Relaxed structures from a DFT study of O on Se's site next to a vacancy of Se in WSe2 (P63/mmc); 2H polytype, at the measured lattice

They can include metastable forms, forms that only their symmetry keeps from distorting, and reference structures, such as a clean host or a free molecule. Many lattices were held, and may come from another functional. Learned potentials proposed many of the starting structures, and made any amorphous part.

A supercell with the defect (1 O, 46 Se and 24 W atoms, charge -1, net moment 1 μB), relaxed in HSE06:
71
Lattice="-9.846 5.6846 0 -9.846 -5.6846 0 3.282 0 12.96" pbc="T T T"
Se -8.195 -4.736 1.583
Se -13.116 -1.896 1.584
Se -9.83 -1.892 1.587
Se -6.562 -1.894 1.581
Se -3.271 -1.897 1.579
Se -14.759 0.947 1.583
Se -11.476 0.944 1.586
Se -8.196 0.94 1.587
Se -4.914 0.948 1.578
Se -1.629 0.947 1.582
Se -9.834 3.786 1.584
Se -6.555 3.786 1.583
W -9.834 -3.79 3.239
W -6.552 -3.787 3.238
W -14.758 -0.949 3.237
W -11.474 -0.949 3.241
W -8.192 -0.949 3.247
W -4.913 -0.948 3.229
W -1.63 -0.949 3.236
W -13.117 1.895 3.238
W -9.834 1.892 3.24
W -6.552 1.892 3.238
W -3.271 1.892 3.237
W -8.193 4.736 3.238
Se -8.193 -4.738 4.893
Se -13.119 -1.9 4.893
Se -9.837 -1.897 4.897
Se -6.545 -1.894 4.895
Se -3.277 -1.893 4.89
Se -14.759 0.947 4.892
Se -11.478 0.946 4.895
Se -8.193 0.948 4.896
Se -4.912 0.94 4.891
Se -1.631 0.945 4.892
Se -9.836 3.79 4.892
Se -6.552 3.787 4.893
Se -9.854 -3.787 8.078
Se -6.534 -3.696 8.084
Se -11.498 -0.956 8.083
Se -8.133 -0.964 8.068
Se -14.774 -0.94 8.084
Se -1.697 -0.948 8.051
Se -6.508 1.834 8.078
Se -3.354 1.814 8.092
Se -13.16 1.949 8.054
Se -9.85 1.894 8.065
Se -8.2 4.739 8.082
O -4.917 -0.955 8.565
W -8.199 -4.708 9.718
W -13.155 -1.921 9.725
W -9.824 -1.891 9.724
W -3.418 -1.798 9.676
W -6.409 -1.716 9.729
W -4.992 0.702 9.744
W -8.195 0.936 9.711
W -1.665 0.928 9.718
W -14.771 0.984 9.719
W -11.502 0.969 9.714
W -9.873 3.785 9.715
W -6.554 3.766 9.727
Se -6.53 -3.667 11.348
Se -13.16 2 11.343
Se -9.855 -3.791 11.365
Se -1.734 -0.962 11.352
Se -14.773 -0.933 11.37
Se -11.494 -0.945 11.362
Se -8.126 -0.933 11.379
Se -6.538 1.816 11.377
Se -3.365 1.795 11.352
Se -9.848 1.893 11.362
Se -8.208 4.741 11.361

A supercell with the defect (1 O, 46 Se and 24 W atoms, charge -1, net moment 1 μB), relaxed in PBEsol:
71
Lattice="-9.846 5.6846 0 -9.846 -5.6846 0 3.282 0 12.96" pbc="T T T"
Se -8.195 -4.736 1.566
Se -13.115 -1.896 1.567
Se -9.83 -1.894 1.572
Se -6.561 -1.895 1.565
Se -3.271 -1.897 1.56
Se -14.759 0.946 1.565
Se -11.474 0.942 1.567
Se -8.194 0.94 1.571
Se -4.914 0.947 1.56
Se -1.628 0.947 1.564
Se -9.833 3.786 1.566
Se -6.554 3.785 1.564
W -9.834 -3.791 3.239
W -6.551 -3.788 3.237
W -14.756 -0.95 3.236
W -11.473 -0.95 3.241
W -8.191 -0.949 3.247
W -4.911 -0.949 3.228
W -1.629 -0.949 3.234
W -13.114 1.895 3.235
W -9.832 1.892 3.239
W -6.551 1.892 3.238
W -3.269 1.891 3.235
W -8.19 4.736 3.236
Se -8.191 -4.739 4.909
Se -13.119 -1.901 4.909
Se -9.836 -1.899 4.915
Se -6.544 -1.896 4.908
Se -3.274 -1.894 4.904
Se -14.757 0.947 4.905
Se -11.477 0.947 4.91
Se -8.191 0.947 4.913
Se -4.91 0.941 4.904
Se -1.631 0.944 4.908
Se -9.835 3.79 4.906
Se -6.552 3.787 4.908
Se -1.699 -0.955 8.037
Se -13.153 1.952 8.041
Se -9.854 -3.786 8.065
Se -6.537 -3.694 8.069
Se -11.499 -0.954 8.065
Se -8.135 -0.963 8.054
Se -14.774 -0.939 8.07
Se -6.512 1.839 8.062
Se -3.354 1.816 8.076
Se -9.848 1.893 8.052
Se -8.204 4.739 8.064
O -4.917 -0.954 8.562
W -8.195 -4.712 9.717
W -13.149 -1.922 9.724
W -9.828 -1.883 9.724
W -3.419 -1.802 9.683
W -6.41 -1.721 9.733
W -4.993 0.711 9.745
W -8.193 0.935 9.714
W -1.665 0.921 9.717
W -14.767 0.988 9.718
W -11.503 0.966 9.717
W -9.874 3.787 9.717
W -6.562 3.766 9.727
Se -9.854 -3.79 11.376
Se -6.53 -3.67 11.364
Se -1.735 -0.964 11.37
Se -14.773 -0.932 11.382
Se -11.496 -0.946 11.382
Se -8.129 -0.936 11.395
Se -6.539 1.823 11.394
Se -3.362 1.797 11.366
Se -9.846 1.892 11.38
Se -13.159 1.998 11.362
Se -8.21 4.742 11.38

A supercell with the defect (1 O, 46 Se and 24 W atoms, charge -1, net moment 1 μB), relaxed in RPBE:
71
Lattice="-9.846 5.6846 0 -9.846 -5.6846 0 3.282 0 12.96" pbc="T T T"
Se -8.198 -4.732 1.546
Se -13.119 -1.892 1.546
Se -9.831 -1.889 1.55
Se -6.565 -1.89 1.545
Se -3.275 -1.892 1.542
Se -14.763 0.95 1.546
Se -11.479 0.947 1.55
Se -8.199 0.941 1.548
Se -4.917 0.95 1.54
Se -1.631 0.95 1.546
Se -9.838 3.79 1.546
Se -6.558 3.787 1.546
W -9.835 -3.785 3.239
W -6.555 -3.783 3.239
W -14.759 -0.946 3.237
W -11.475 -0.947 3.241
W -8.193 -0.945 3.249
W -4.915 -0.944 3.23
W -1.634 -0.946 3.237
W -13.119 1.9 3.238
W -9.834 1.896 3.239
W -6.554 1.893 3.238
W -3.274 1.895 3.237
W -8.195 4.74 3.237
Se -8.195 -4.735 4.931
Se -13.122 -1.896 4.93
Se -9.839 -1.893 4.935
Se -6.545 -1.89 4.934
Se -3.281 -1.888 4.93
Se -4.914 0.943 4.929
Se -1.634 0.95 4.928
Se -14.762 0.95 4.928
Se -11.48 0.95 4.929
Se -8.195 0.952 4.935
Se -9.839 3.794 4.929
Se -6.555 3.79 4.928
Se -9.849 -3.789 8.047
Se -6.534 -3.702 8.046
Se -11.495 -0.958 8.048
Se -8.134 -0.967 8.033
Se -1.693 -0.958 8.017
Se -6.511 1.837 8.041
Se -13.151 1.946 8.02
Se -9.846 1.889 8.035
Se -8.199 4.734 8.046
Se -14.771 -0.945 8.051
Se -3.347 1.814 8.053
O -4.913 -0.957 8.518
W -8.191 -4.716 9.719
W -13.146 -1.927 9.725
W -9.823 -1.887 9.727
W -3.416 -1.806 9.678
W -6.405 -1.726 9.726
W -4.988 0.706 9.738
W -8.191 0.932 9.716
W -1.661 0.918 9.717
W -14.765 0.983 9.717
W -11.502 0.963 9.719
W -9.87 3.784 9.719
W -6.558 3.761 9.729
Se -9.85 -3.795 11.399
Se -6.524 -3.671 11.383
Se -1.736 -0.967 11.391
Se -14.769 -0.936 11.403
Se -11.492 -0.949 11.405
Se -8.116 -0.94 11.416
Se -6.531 1.814 11.415
Se -3.36 1.79 11.386
Se -9.845 1.889 11.402
Se -13.16 1.998 11.383
Se -8.205 4.738 11.403

A supercell with the defect (1 O, 46 Se and 24 W atoms, charge -1, net moment 1 μB), relaxed in r2SCAN:
71
Lattice="-9.846 5.6846 0 -9.846 -5.6846 0 3.282 0 12.96" pbc="T T T"
Se -8.203 -4.735 1.57
Se -13.124 -1.894 1.571
Se -9.837 -1.89 1.575
Se -6.571 -1.893 1.569
Se -3.28 -1.895 1.566
Se -14.768 0.948 1.57
Se -11.485 0.946 1.572
Se -8.204 0.94 1.575
Se -4.922 0.948 1.566
Se -1.637 0.949 1.568
Se -9.844 3.786 1.57
Se -6.563 3.786 1.57
W -9.844 -3.788 3.239
W -6.562 -3.787 3.239
W -14.767 -0.948 3.237
W -11.484 -0.947 3.241
W -8.201 -0.948 3.25
W -4.923 -0.948 3.23
W -1.641 -0.947 3.236
W -13.126 1.896 3.238
W -9.844 1.893 3.24
W -6.561 1.892 3.239
W -3.281 1.893 3.237
W -8.202 4.737 3.237
Se -8.203 -4.738 4.906
Se -13.128 -1.898 4.907
Se -9.845 -1.896 4.912
Se -6.553 -1.893 4.911
Se -3.287 -1.891 4.904
Se -14.767 0.948 4.905
Se -11.487 0.948 4.909
Se -4.92 0.941 4.905
Se -1.64 0.946 4.905
Se -8.203 0.951 4.912
Se -9.845 3.791 4.904
Se -6.561 3.788 4.907
Se -8.139 -0.963 8.041
Se -1.694 -0.961 8.039
Se -9.844 -3.794 8.061
Se -6.526 -3.718 8.057
Se -11.494 -0.958 8.069
Se -14.765 -0.946 8.074
Se -6.493 1.811 8.077
Se -3.345 1.808 8.078
Se -9.841 1.89 8.059
Se -13.155 1.961 8.051
Se -8.188 4.728 8.069
O -4.917 -0.97 8.547
W -8.187 -4.717 9.716
W -13.141 -1.929 9.726
W -9.818 -1.897 9.72
W -3.405 -1.758 9.694
W -6.428 -1.746 9.702
W -8.187 0.921 9.714
W -1.652 0.919 9.715
W -14.763 0.983 9.72
W -11.495 0.967 9.715
W -9.864 3.788 9.719
W -6.542 3.756 9.727
W -4.927 0.672 9.757
Se -9.844 -3.797 11.376
Se -6.527 -3.672 11.354
Se -11.488 -0.951 11.376
Se -8.123 -0.95 11.386
Se -1.717 -0.955 11.382
Se -14.763 -0.938 11.381
Se -6.509 1.794 11.381
Se -3.336 1.793 11.377
Se -9.839 1.889 11.375
Se -13.153 2.01 11.355
Se -8.196 4.734 11.376
